DFT results

According to r²SCAN, a (11-2)-oriented surface of La1 Mg1 O6 Sr1 Ta1 (P21) has a surface energy of 1.5 J/m2. According to r²SCAN, a (110)-oriented surface of In2 La3 O12 Sr2 Ta1 (P21/c) has a surface energy of 1.1 J/m2. At the r²SCAN level, a (10-10)-oriented surface of 4H-SrMnO3 shows a surface energy of 1.1 J/m2. At the r²SCAN level, the (121) surface of La2Ir2O7 (Imma) shows a surface energy of 1.3 J/m2. At the r²SCAN level, a (11-24)-oriented surface of theta-Ni2Si (P63/mmc) (without spin polarization) shows a surface energy of 2.0 J/m2. At the r²SCAN level, a (001)-oriented surface of C1 Hf2 Lu1 N5 (C2/m) shows a surface energy of 0.6 J/m2. According to r2SCAN+rVV10, the (001) surface of Be4P2BrCl (I-42m) has a surface energy of 0.4 J/m2. According to r²SCAN, a (211)-oriented surface of Al1 La1 O4 Sr1 (I4mm) has a surface energy of 1.4 J/m2. According to r2SCAN+rVV10, the (221) surface of RhCuAl2 (Cmme) has a surface energy of 2.1 J/m2. At the r²SCAN level, the (001) surface of SrCa2Ni3Ir3 (P2) (no spin) shows a surface energy of 1.1 J/m2. According to r²SCAN, a (210)-oriented surface of Hg2Sb2O7 pyrochlore (remark: may be polar) has a surface energy of 1.5 J/m2. At the r²SCAN level, the (11-1) surface of Ti2Ta2O9 (C2/c) shows a surface energy of 1.1 J/m2. At the r²SCAN level, a (11-1)-oriented surface of B1 N2 Na3 (P21/c) shows a surface energy of 0.6 J/m2. According to r2SCAN+rVV10, a (210)-oriented surface of Br18 Cs6 Na1 Pb5 (P-1) has a surface energy of 0.2 J/m2. According to r²SCAN, a (331)-oriented surface of Mg1 Pd2 Ti1 (Fm-3m) has a surface energy of 1.5 J/m2. According to r²SCAN, a (010)-oriented surface of Ba8 O6 Sn1 (Amm2) has a surface energy of 0.4 J/m2.